DFT results

Within ωB97M-V//ωB97X-D3(BJ), gaseous 1,3-C4F6 (name: hexafluoro-1,3-butadiene) is found to have an energy of the relaxed cation relative to the cation at the neutral geometry of -0.97 eV. Within ωB97M-V//ωB97X-D3(BJ), gaseous ZrCl3(NHtBu) (name: (tert-butylamido)trichlorozirconium) is found to have an energy of the relaxed cation relative to the cation at the neutral geometry of -0.62 eV and a ΔE for anion relaxation from the neutral equilibrium structure of -0.46 eV. gaseous ZnH(SH) (name: hydrido(sulfanyl)zinc) was studied in ωB97M-V//ωB97X-D3(BJ), where its energy of the relaxed cation relative to the cation at the neutral geometry equals -0.13 eV. Within ωB97M-V//ωB97X-D3(BJ), gaseous V(NH2)4 (name: tetraamidovanadium) is found to have an energy of the relaxed cation relative to the cation at the neutral geometry of -0.73 eV. gaseous WCl3 (name: tungsten trichloride) was studied in ωB97M-V//ωB97X-D3(BJ) (remark: a ground state's spin is unsure), where its energy of the relaxed cation relative to the cation at the neutral geometry equals -0.29 eV. gaseous MoMe5 (name: pentamethylmolybdenum) was studied in ωB97M-V//ωB97X-D3(BJ), where its cation energy change on optimisation from the neutral molecule's geometry (cation isomerises) equals -0.77 eV and its ΔE for anion relaxation from the neutral equilibrium structure equals -0.79 eV. gaseous SBr2 (name: sulfur dibromide) was studied in ωB97M-V//ωB97X-D3(BJ), where its energy of the relaxed cation relative to the cation at the neutral geometry equals -0.11 eV and its ΔE for anion relaxation from the neutral equilibrium structure equals -1.28 eV. Within ωB97M-V//ωB97X-D3(BJ), gaseous SiH(NHtBu) (name: (tert-butylamido)hydridosilicon) is found to have an energy of the relaxed cation relative to the cation at the neutral geometry of -0.39 eV. gaseous RuCpCl(CO)2 (name: dicarbonylchloro(cyclopentadienyl)ruthenium) was studied in ωB97M-V//ωB97X-D3(BJ), where its energy of the relaxed cation relative to the cation at the neutral geometry equals -0.35 eV and its ΔE for anion relaxation from the neutral equilibrium structure equals -0.86 eV. Within ωB97M-V//ωB97X-D3(BJ), gaseous Ge(vinyl)2 (name: divinylgermanium) is found to have an energy of the relaxed cation relative to the cation at the neutral geometry of -0.49 eV and a ΔE for anion relaxation from the neutral equilibrium structure of -0.09 eV. gaseous 1-C4H8 (name: 1-butene) was studied in ωB97M-V//ωB97X-D3(BJ), where its energy of the relaxed cation relative to the cation at the neutral geometry equals -0.27 eV. Within ωB97M-V//ωB97X-D3(BJ), gaseous Mo(EtCp)2 (name: bis(ethylcyclopentadienyl)molybdenum) is found to have an energy of the relaxed cation relative to the cation at the neutral geometry of -0.16 eV and a ΔE for anion relaxation from the neutral equilibrium structure of -0.03 eV. gaseous OPh (name: phenoxyl radical) was studied in ωB97M-V//ωB97X-D3(BJ), where its energy of the relaxed cation relative to the cation at the neutral geometry equals -0.15 eV and its ΔE for anion relaxation from the neutral equilibrium structure equals -0.07 eV. Within ωB97M-V//ωB97X-D3(BJ), gaseous ScBr2(NH2) (name: amidodibromoscandium) is found to have an energy of the relaxed cation relative to the cation at the neutral geometry of -0.81 eV and a ΔE for anion relaxation from the neutral equilibrium structure of -0.24 eV. gaseous Al(CF3)2 (name: bis(trifluoromethyl)aluminium) was studied in ωB97M-V//ωB97X-D3(BJ), where its cation energy change on optimisation from the neutral molecule's geometry (cation isomerises) equals -4.03 eV and its ΔE for anion relaxation from the neutral equilibrium structure equals -0.51 eV. Within ωB97M-V//ωB97X-D3(BJ), gaseous GeHBr3 (name: tribromogermane) is found to have an energy of the relaxed cation relative to the cation at the neutral geometry of -0.66 eV and a ΔE for anion relaxation from the neutral equilibrium structure of -1.22 eV. gaseous GeCl3(dmp) (name: trichloro(3-dimethylaminopropyl)germane) was studied in ωB97M-V//ωB97X-D3(BJ), where its energy of the relaxed cation relative to the cation at the neutral geometry equals -1.05 eV. gaseous GeMeI (name: iodo(methyl)germanium) was studied in ωB97M-V//ωB97X-D3(BJ), where its energy of the relaxed cation relative to the cation at the neutral geometry equals -0.30 eV and its ΔE for anion relaxation from the neutral equilibrium structure equals -0.20 eV. gaseous SiF2(OtBu) (name: (tert-butoxo)difluorosilicon) was studied in ωB97M-V//ωB97X-D3(BJ), where its energy of the relaxed cation relative to the cation at the neutral geometry equals -1.54 eV and its ΔE for anion relaxation from the neutral equilibrium structure equals -0.93 eV. Within ωB97M-V//ωB97X-D3(BJ), gaseous SnMe3(iPr) (name: isopropyltrimethyltin) is found to have an energy of the relaxed cation relative to the cation at the neutral geometry of -0.97 eV. gaseous Fe(C2Me2)(CO)3 (name: (2-butyne)tricarbonyliron) was studied in ωB97M-V//ωB97X-D3(BJ) (remark: a ground state's spin is unsure), where its energy of the relaxed cation relative to the cation at the neutral geometry equals -1.21 eV. gaseous Si2Me6 (name: hexamethyldisilane) was studied in ωB97M-V//ωB97X-D3(BJ), where its energy of the relaxed cation relative to the cation at the neutral geometry equals -0.86 eV. Within ωB97M-V//ωB97X-D3(BJ), gaseous CO(OH)2 (name: carbonic acid) is found to have an energy of the relaxed cation relative to the cation at the neutral geometry of -0.47 eV. gaseous IF3 (name: iodine trifluoride) was studied in ωB97M-V//ωB97X-D3(BJ), where its energy of the relaxed cation relative to the cation at the neutral geometry equals -0.20 eV and its ΔE for anion relaxation from the neutral equilibrium structure equals -1.28 eV.